First-principles data

When non-crystalline Ta₂O₅-doped Nb₂O₅ (24 mol% Ta₂O₅) is calculated with r2SCAN+rVV10 (remark: a learned potential made the glass), the average coordination number of the cations is 5.54, the average bond length d_avg is 1.950 Å and the energy of formation ΔEf is -2.88 eV/atom.
When amorphous Nb92Al8 oxide is calculated with r2SCAN+rVV10 (remark: a learned potential made the glass), the average coordination number of the cations is 5.39, the average bond length d_avg is 1.942 Å and the energy of formation ΔEf is -2.85 eV/atom.
When non-crystalline HfO₂-doped Nb₂O₅ (16.5 mol% HfO₂) is calculated with r2SCAN+rVV10 (remark: a learned potential made the glass), the average coordination number of the cations is 5.74, the average bond length d_avg is 1.977 Å and the energy of formation ΔEf is -2.92 eV/atom.
When amorphous Nb82La18 oxide is calculated with r2SCAN+rVV10 (remark: a learned potential made the glass), the average coordination number of the cations is 6.01, the average bond length d_avg is 2.088 Å and the energy of formation ΔEf is -3.02 eV/atom.
When non-crystalline SiO₂-doped Nb₂O₅ (13.1 mol% SiO₂) is calculated with r2SCAN+rVV10 (remark: a learned potential made the glass), the average coordination number of the cations is 5.38, the average bond length d_avg is 1.928 Å and the energy of formation ΔEf is -2.84 eV/atom.